## I41/amd TiO2(112) on Cmm2 V2MoO8(010)
r²SCAN+rVV10 results
ideal work of separation (W$_{sep}$): 1.09 J m-2
minimum atom–atom distance between film and substrate: 1.76 angstrom
interfacial dipole: -0.956 eV

## trigonal Co$_2$AlSi$_2$ (11$\bar{2}$0)/cubic CaO (100)
r²SCAN+rVV10 results
minimum atom–atom distance between film and substrate: 1.83 angstrom
interfacial dipole: 2.36 eV

## hexagonal CaIn$_2$ (P6$_3$/mmc)
DFT (r2SCAN) results
total magnetic moment per atom: 0.0 μB/atom

## cubic GaSb (110)/cubic RbI (110)
r²SCAN+rVV10 results
ideal work of separation (W$_{sep}$): 0.205 J m-2
minimum atom–atom distance between film and substrate: 2.95 angstrom
interfacial dipole: 1.18 eV

## orthorhombic NbMo$_2$BC (Cmcm)
DFT (r2SCAN) results
density: 8.51 g/cm^3
energy relative to competing phases: 118 meV atom⁻¹
cohesion energy: 6.69 eV per atom
density of states at the Fermi level: 0.36 per eV per atom

## Cmcm CaTi2O4(001) on Fdd2 Au2O3(100)
r²SCAN+rVV10 results
minimum atom–atom distance between film and substrate: 2.18 angstrom
interfacial dipole: -3.92 eV

## orthorhombic Cr$_3$C$_2$ (001)/cubic ZnAl$_2$O$_4$ (110)
r²SCAN+rVV10 results
minimum atom–atom distance between film and substrate: 1.99 angstrom
interfacial dipole: -0.104 eV

## hexagonal MgTe (10$\bar{1}$0)/orthorhombic CsS (010)
r²SCAN+rVV10 results
ideal work of separation (W$_{sep}$): 0.443 J m-2
minimum atom–atom distance between film and substrate: 2.51 angstrom
interfacial dipole: 2.06 eV